Computed values

compound & symmetry & method & bulk modulus K [GPa] \\
\hline
orthorhombic Ca1 Dy1 Lu1 N6 Ta2 W1 & C222$_{1}$ & r²SCAN & 264 \\
tetragonal Be1 Cu2 S4 Si1 & I$\bar{4}$ & r²SCAN & 94 \\
ScSiSe3 & R-3 & r2SCAN+rVV10 & 32 \\
Ti2Pt2AlSb & I-42d & GGA-PBEsol & 151 \\
cubic Mo1 O6 Re1 & Fm$\bar{3}$m & r2SCAN+U & 248 \\
hexagonal Ge1 Nb1 Rh1 & P$\bar{6}$2m & r2SCAN+rVV10 & 223 \\
W5Ir2B14 & Cmcm & r²SCAN & 321 \\
monoclinic As1 Fe1 Se1 & P2$_{1}$/c & r2SCAN+rVV10 & 141 \\
hexagonal B1 Fe6 Ga2 & P$\bar{6}$2m & r²SCAN & 161 \\
cubic As3 Ga4 P1 & P$\bar{4}$3m & r²SCAN & 76 \\
rhombohedral Ba2 O16 Zr7 & R$\bar{3}$ & r²SCAN & 187 \\
ZrCuSiAs-type LaZnAsO & P4/nmm & r²SCAN & 75 \\